- AlAuGa2Sb4 [No. 12]: r2SCAN+SOC volume 24 Å³ per atom
- PbS3Sn2 [No. 164]: LDA volume 24 Å³ per atom
- Zr2Si3C4Ge [R3m], at 6 GPa: HISS volume 14 Å³ per atom
- AuRuZnZr [No. 119]: AM05 volume 16 Å³ per atom
- NiPtRuTa [No. 47]: LDA volume 14 Å³ per atom
- Bi6Ca4O13 [No. 38], under an applied pressure of 15 GPa: MACE-MPA-0+D3(BJ) (machine-learned potential) volume 14 Å³ per atom
- GaIn6LuN8 [No. 156]: r²SCAN volume 15 Å³ per atom
- Ru3Ta [No. 194]: mBEEF volume 14 Å³ per atom
- ZnSb2Te [R3m]: SevenNet-0+D3(BJ) (machine-learned potential) volume 31 Å³ per atom
- InPt2Zn [No. 63]: HSE volume 16 Å³ per atom
- S3Se5 [No. 1]: r2SCAN+D3(BJ) volume 28 Å³ per atom
- HfTaZn [No. 69]: r²SCAN volume 18 Å³ per atom